Simulation summary

Calculations on wurtzite AlN with Zn on 16.7% of the cation sites and Hf on 16.7% of the cation sites ((0001) film at -1% biaxial strain, one quasi-random Al32Zn8Hf8N48 cell) with LDA (remark: the same calculation in r2SCAN+rVV10 missed its lab check) yield an in-plane optical dielectric constant (perpendicular to c) of 5.47 and an εzz^∞ (z ∥ c) of 5.73. With r2SCAN, we obtain for wz-GaN with a cation-site La concentration of 8.33% ((0001)-oriented film at -3% biaxial strain, single Ga44La4N48 special quasirandom structure) (remark: the same calculation in r2SCAN+rVV10 missed its lab check) an in-plane optical dielectric constant (perpendicular to c) of 5.63 and an εzz^∞ (z ∥ c) of 6.02. Calculations on wurtzite Al0.67Sc0.33N with Ga on 16.7% of the cation sites ((0001) film at +3% biaxial strain, one quasi-random Al24Sc16Ga8N48 cell) with r2SCAN (remark: the same calculation in r2SCAN+rVV10 missed its lab check) yield an in-plane optical dielectric constant (perpendicular to c) of 5.24 and an εzz^∞ (z ∥ c) of 5.51. Calculations on wz-GaN with a cation-site Er concentration of 41.7% (0 GPa, Ga28Er20N48 quasirandom supercell, single configuration) with HSE06 (remark: the same calculation in r2SCAN+rVV10 missed its lab check) yield an in-plane optical dielectric constant (perpendicular to c) of 5.60 and an εzz^∞ (z ∥ c) of 5.69. With PBEsol, we obtain for wz-AlN with O impurities on 6.25% of anion lattice sites, compensated by vacancies on 2.08% of cation lattice sites ((0001) thin film biaxially strained by +2%, Al47N45O3 simulation cell) (remark: the same calculation in r2SCAN+rVV10 missed its lab check) an in-plane optical dielectric constant (perpendicular to c) of 4.49 and an εzz^∞ (z ∥ c) of 4.66. Calculations on (Zn, Si)-codoped w-AlN with Zn on 16.7% and Si on 16.7% of cation sites ((0001)-oriented film at +1% biaxial strain, single Al32Zn8Si8N48 special quasirandom structure) with PBEsol (remark: the same calculation in r2SCAN+rVV10 missed its lab check) yield an in-plane optical dielectric constant (perpendicular to c) of 4.89 and an εzz^∞ (z ∥ c) of 5.09. Calculations on wz-AlN with a cation-site B concentration of 8.33% (0 GPa, Al44B4N48 quasirandom supercell, single configuration) with r²SCAN+rVV10 (remark: this method missed its lab check) yield an in-plane optical dielectric constant (perpendicular to c) of 4.27 and an εzz^∞ (z ∥ c) of 4.45. With LDA, we obtain for (Mg, Hf)-codoped w-AlN with Mg on 4.17% and Hf on 4.17% of cation sites (0 GPa, Al44Mg2Hf2N48 quasirandom supercell, single configuration) (remark: the same calculation in r2SCAN+rVV10 missed its lab check) an in-plane optical dielectric constant (perpendicular to c) of 4.61 and an εzz^∞ (z ∥ c) of 4.86. Calculations on (Mg, Si)-codoped w-AlN with Mg on 8.33% and Si on 8.33% of cation sites ((0001)-oriented film at 0% biaxial strain, single Al40Mg4Si4N48 special quasirandom structure) with LDA (remark: the same calculation in r2SCAN+rVV10 missed its lab check) yield an in-plane optical dielectric constant (perpendicular to c) of 4.48 and an εzz^∞ (z ∥ c) of 4.72. Calculations on wz-Al0.67Sc0.33N with a cation-site Ga concentration of 8.33% ((0001)-oriented film at +3% biaxial strain, single Al28Sc16Ga4N48 special quasirandom structure) with r2SCAN (remark: the same calculation in r2SCAN+rVV10 missed its lab check) yield an in-plane optical dielectric constant (perpendicular to c) of 5.13 and an εzz^∞ (z ∥ c) of 5.43. With r²SCAN+rVV10, we obtain for silicon-doped wurtzite GaN (18.8% of the cation sites) with 6.25% compensating cation vacancies (0 GPa, Ga36Si9N48 quasirandom supercell, single configuration) (remark: this method missed its lab check) an in-plane optical dielectric constant (perpendicular to c) of 5.05 and an εzz^∞ (z ∥ c) of 5.19. Calculations on germanium-doped wurtzite GaN (18.8% of the cation sites) with 6.25% compensating cation vacancies (0 GPa, Ga36Ge9N48 quasirandom supercell, single configuration) with HSE06 (remark: the same calculation in r2SCAN+rVV10 missed its lab check) yield an in-plane optical dielectric constant (perpendicular to c) of 5.03 and an εzz^∞ (z ∥ c) of 5.14.